Calculated properties

Within r2SCAN, a (11-20)-oriented B13C2 surface (space group R-3m, no. 166) is found to have a surface energy of 3.1 J/m².
a (11-26)-oriented C2O2ScZr2 surface (space group R-3m, no. 166) was studied in r2SCAN, where its surface energy equals 0.5 J/m².
Within a fit to the RPA's screening (on r2SCAN's bands), AgCdCuSe4Si (space group I-4, no. 82) is found to have an inverse range of the screening of 1.21 Å⁻¹.
a (111)-oriented PtZn3 surface (space group Pm-3n, no. 223) was studied in r2SCAN, where its surface energy equals 1.3 J/m².
GeHf2O8Pb (space group I-42m, no. 121) was studied in HSE06, where its calculated least direct gap equals 2.77 eV and its calculated band gap with spin-orbit coupling equals 2.67 eV.
Zr8Al (space group I4/mmm) (face: (0 0 1)) was studied in r2SCAN, with faces that a learned potential relaxed and DFT didn't, where its formation energy of a 5 nm particle, from slabs that a learned potential relaxed and DFT didn't equals 0.238 eV per atom.
HgNbO3 (space group Pm-3m, no. 221) was studied in r2SCAN, where its volume equals 13 Å³ per atom.
GdHf6NbO16 (space group P1, no. 1) was studied in r2SCAN, where its volume equals 12 Å³ per atom.
Within r2SCAN, a (11-23)-oriented Ga2Zr surface (space group P6_3/mmc, no. 194) is found to have a surface energy of 1.5 J/m².
Within r2SCAN+rVV10, Sc3Ge6SbTe12 (space group P-1) is found to have a density of 5.77 g/cm³ and a cohesive energy of 3.66 eV/atom.
a (011)-oriented Ni3PdSi4 surface (space group P2_1/m, no. 11) (ISPIN = 1) was studied in r2SCAN, where its work function equals 4.7 eV.
As3Ho4Si2 (space group P-3m1, no. 164) was studied in r2SCAN, where its bulk modulus equals 88 GPa.
Within r2SCAN, CN3Ta4 (space group Fmm2, no. 42) is found to have a shear modulus of 233 GPa and a Young's modulus of 569 GPa.
spinel MgSc2Se4 (space group Fd-3m) was studied in r2SCAN+rVV10, where its energy of formation equals -1.8 eV per atom.
Within r2SCAN, M'-O4TaTm is found to have a shear modulus of 78 GPa and a Young's modulus of 200 GPa.
Ag3Cs6SbTa2Te12 (space group Fddd, no. 70) was studied in r2SCANh, where its volume equals 43 Å³ per atom.
a (001)-oriented Bi11Er11Ni8 surface (space group C2, no. 5) was studied in r2SCAN (remark: on (001), C next to Ni, H to Er and Ni), where its barrier to splitting gaseous CH4 in r2SCAN equals 0.25 eV, its barrier to splitting adsorbed CH4 in r2SCAN equals 0.46 eV, its transition-state energy for splitting CH4 in r2SCAN equals 0.25 eV and its energy of CH4's fragments side by side in r2SCAN equals -0.08 eV.
Within r2SCAN+rVV10, Ac2SeTe (space group P4/mmm, no. 123) is found to have a net moment of 0.3 μB per atom.
Within r2SCAN, GaMo3Si5 (space group Fmm2, no. 42) is found to have a shear modulus of 158 GPa and a Young's modulus of 379 GPa.
CuN2O6 (space group R-3, no. 148) was studied in r2SCAN+U+rVV10, where its density equals 2.64 g/cm³ and its energy above competing phases equals 14 meV/atom.
Within r2SCAN+rVV10, CdLi4Se4Si2Te3 (space group C2, no. 5) is found to have a density of 4.11 g/cm³, an energy above competing phases of 17 meV/atom and a cohesive energy of 3.37 eV/atom.
Within r2SCAN, KNbN2 (space group P3121) is found to have a bulk modulus of 78 GPa.
Lu2RaSe4 (space group Pnma, no. 62) was studied in r2SCAN, where its calculated band gap equals 1.8 eV.
Within r2SCAN, CaO12Pd3Ti4 (space group Im-3, no. 204) is found to have an elongation of the equilibrium shape of 1, a flatness of the equilibrium shape of 1, a mean surface energy of the equilibrium shape of 1.19 J/m², a formation energy of a 5 nm particle of -2.359 eV per atom and a sphericity of the equilibrium shape of 0.95.
rock-salt CaSe (space group Fm-3m) was studied in QSGW with the vertex, where its band gap by QSGW with the vertex equals 4.14 eV and its least direct gap by QSGW with the vertex equals 5.07 eV. Measurements on it find a band gap of 3.85 eV (NaCl type, single crystal, 2 K, indirect, X conduction band to Γ valence band) and a smallest direct gap of 4.9 eV (NaCl type, single crystal, 2 K, direct gap at X point).
Within r2SCAN, BaC3Hf12N12 (space group C2/m, no. 12) is found to have a surface energy of the lowest termination of the easiest face of 0.37 J/m² and a work function of the lowest termination of the easiest face of 2.55 eV.
a (201)-oriented FGaH2O2 surface (space group C2, no. 5) (against: InP) was studied in HSE06, as a correction to r2SCAN+rVV10 (remark: a learned potential puts a cut that couldn't be used 0.16 J/m² lower), where its ionisation energy by HSE06 equals 9.36 eV and its electron affinity by HSE06 equals 3.47 eV.
InLi3O8V2 (space group P1, no. 1) was studied in r2SCAN, where its energy of formation equals -2.4 eV per atom.
Sc6UO12 (space group R-3) was studied in r2SCAN, where its shear modulus equals 71 GPa and its Young's modulus equals 188 GPa.
Within r2SCAN+rVV10, BeHfTe (space group P-3m1, no. 164) is found to have a density of 8.51 g/cm³, an energy above competing phases of 197 meV/atom, a cohesive energy of 4.82 eV/atom and a states at Fermi level of 0.58 per eV per atom.
sulvanite-type Cu3TaTe4 was studied in r2SCAN+rVV10, where its density equals 7.12 g/cm³ and its cohesive energy equals 4.14 eV/atom.
Within r2SCAN, NaHf2Al3C3Sb2 (space group P63/mmc) is found to have a density of 6.98 g/cm³, an energy above competing phases of 228 meV/atom, a cohesive energy of 5.16 eV/atom and a states at Fermi level of 0.48 per eV per atom.